Calculated properties

[HSE06] Li13Mn4(PO4)3P4 [I-42m]: formation energy = -1.89 eV/atom
[r²SCAN] WB6 [P6_3/mmc]: formation energy = -0.13 eV/atom
[r2SCANh] CsInSiO4 [R-3]: formation energy = -2.29 eV/atom
[r2SCAN+rVV10] CuSn3As5 [Cm]: formation energy = -0.05 eV/atom